First-principles data

stannite CdCu2SiTe4 (I-42m) by r²SCAN+rVV10 -> crystallographic density Dx 5.86 g/cm³, energy above the convex hull of competing phases 6 meV per atom, energy of cohesion 3.26 eV/atom [experiment: density = 5.8811 g/cm³ (tetragonal, calculated from X-ray cell)]
ScTi6TaN8 (Fm-3m), (100) surface, slab: large by RPBE -> adsorption energy of atomic hydrogen at the GGA-RPBE level -0.11 eV
tetragonal ZnNaCsGeP4 (I-4), face: (0 0 1) by r²SCAN+rVV10, with faces that a learned potential relaxed and DFT didn't -> E_f (5 nm NP, from slabs relaxed by MLIP, not DFT) -0.255 eV/atom
cubic Rb4Ge12Si11 (Pm-3n) by r²SCAN+rVV10 -> heat of formation -0.06 eV/atom
tetragonal CuBa10B5N12 (P42/mnm), (211)-oriented surface by DFT (r2SCAN) (remark: perhaps lowered by a distortion) -> surface energy 0.65 J m-2
SrMgSi (Pnma) by DFT (r2SCAN) -> bulk elastic modulus 46 GPa
rhombohedral RbSbO3 (R-3) by r²SCAN+rVV10 -> net magnetic moment μ 0.00 Bohr magnetons per atom
orthorhombic Zn4Ru3Ni9Ba7KGeAs15 (Pmm2) by DFT (r2SCAN) -> site magnetic moment (max.) 0.34 μ_B, modulus of the electron spin polarization P(EF) 2 %